Calculated properties

With PBE, we obtain for W2Ni3Si (space group P63/mmc) an a of 4.751 Å, a length of lattice vector c of 7.546 Å, a mass per unit volume of 12.88 g/cm³, a mean nearest-neighbor separation of 2.469 Å and a shortest interatomic distance of 2.339 Å.

Calculations on lanarkite-type lead oxymolybdate with PBEsol yield a harmonic mean of the directional hole effective masses of 2.476 mₑ.

With AM05, we obtain for rock salt sodium bromide(110) surface (space group Fm-3m, #225) (film 12.6 angstroms in thickness) a valence band maximum below the vacuum level of 5.75 eV.

Calculations on a (100) slab of lithium lanthanum titanium oxide (LiLaTiO4) (space group P4/nmm, #129) (film 3.8 angstroms in thickness) with PET-OMAD-S (machine-learned potential) yield a surface energy σ of 0.67 J/m2.